Simulation summary

We ran PET-MAD-S 1.6 (machine-learned potential) on α-yttrium trialuminide(0001) (4.6 Å film) and found that its γ_surf is 1.29 J m⁻². We ran GGA-PBEsol on substitutional carbon on the nitrogen site (C_N) (next to 2 Ga and 2 Sc) in Al2Ga3ScN6 in Cm, monoclinic (8.33% C) and found that its calculated largest spacing between adjacent energy levels near the Fermi level is 1.768 eV and its calculated energy gap between occupied and unoccupied states is 0.386 eV. We ran DFT-LDA on substitutional chlorine on the selenium site (Cl_Se) (site 3 of 4) in SnTiSe4 in P3m1, trigonal (1 in 16) and found that its calculated energy gap between occupied and unoccupied states is 0.000 eV. We ran GFN1-xTB (tight binding) on ordered Al0.5Ga0.5P0.75As0.25 in Cm, monoclinic and found that its mixing energy relative to Ga4P3As and Al4P3As in the Cm structure is -41.63 meV atom⁻¹. We ran mBJ on Al4Sc4InYN10 in P-1, triclinic and found that its average electron effective mass is 0.56 m_0. When ordered Na0.5Li0.5AgCl2 in Pmm2, orthorhombic is calculated with r²SCAN, the hole effective mass (harmonic mean over directions) is 1.226 m_0. We ran PET-MAD-S 1.6 (machine-learned potential) on a neutral fluorine interstitial (F_i) in MoTiS2Se2 in P3m1, trigonal (24-atom cell, from the pure elements) (remark: doubtful: it includes the strain energy of another functional's geometry) and found that its formation energy E_f is -2.44 eV. We ran GGA-PBEsol on a neutral Fe vacancy in FeCoB in Ima2 (under +1.5% of biaxial strain in the (001) plane ({100} on the underlying tetragonal axes), 24-atom cell) and found that its mean radial displacement of the defect's first coordination shell (positive outward) is -0.030 Å and its largest atomic shift in the host crystal is 0.090 Å. When a neutral magnesium antisite on the tin site (Mg_Sn) (site 2 of 2) in Sn3MgO4 in Pmm2, orthorhombic (32-atom cell, from the pure elements) is calculated with rev-vdW-DF2, the formation energy E_f is -1.98 eV. We ran GGA-PBEsol on the (111) surface plane of awaruite (FeNi3) (8.1 Å film) and found that its work function φ is 5.16 eV. We ran DFT-LDA on B11 AgZr(100) (8.6 Å film) and found that its DOS within ~0.2 eV of E_F is 0.931 states/eV per atom. When ReMoS2Se2 in Cm, monoclinic is calculated with PBE+D3(BJ), the lattice parameter along the a axis is 12.48 Å, the b-axis lattice constant is 3.167 Å, the c lattice constant is 5.550 Å, the D_calc is 7.723 g/cc, the mean distance to the closest neighbouring atom is 2.426 Å and the conventional unit-cell parameter β is 98.68 degrees.